First-principles data

amorphous 2:1:3 indium-gallium-zinc oxide, Zn atom (bonded to 4 O; 3.94 Å from the defect) at an O vacancy holding one H (charge -1; as H on metal; the missing O was bonded to 2 In and 2 Zn; nearest metals Zn at 1.7 Å, In at 1.8 Å, Zn at 2.0 Å, In at 2.4 Å and In at 3.5 Å) by r2SCAN meta-GGA (remark: such values missed their lab check; a learned potential made the glass; it may ionize in a larger cell; metals trap two of the electrons, and in HSE06 such forms are almost never as stable as charge +1) -> ⁶⁷Zn NQCC (C_Q) -19.7 MHz, η (EFG) 0.47
amorphous In-Zn mixed oxide with a molar In-to-Zn ratio of 1:2, Zn atom (bonded to 4 O; 3.93 Å from the defect) at interstitial H (charge +1; as a hydroxyl; nearest metals Zn at 2.4 Å, Zn at 2.4 Å, Zn at 2.5 Å, Zn at 2.6 Å and In at 2.6 Å) by LAK on r2SCAN geometries (remark: such values missed their lab check; a learned potential made the glass) -> ⁶⁷Zn NQCC (C_Q) 6.9 MHz
amorphous Ga-Zn mixed oxide with a molar Ga-to-Zn ratio of 1:5, Zn atom (neighbours O at 1.94, 1.94, 2.06, 2.14 and 2.35 Å; nearest metal Zn at 2.95 Å; 2.51 Å from the defect) at interstitial H (charge +1; as a hydroxyl; nearest metals Zn at 2.4 Å, Zn at 2.4 Å, Zn at 2.5 Å, Zn at 2.6 Å and Zn at 2.8 Å) by HSE06 on r2SCAN geometries (remark: such values missed their lab check; a learned potential made the glass; includes a lasting rearrangement of the glass) -> ⁶⁷Zn NQCC (C_Q) -26.1 MHz, η (EFG) 0.19